## PdSbO4 [Pnc2]
r2SCAN results
electronic DOS at the Fermi energy: 0.23 per eV per atom

## VZn5 [Cmmm]
r2SCAN results
electronic DOS at the Fermi energy: 0.31 per eV per atom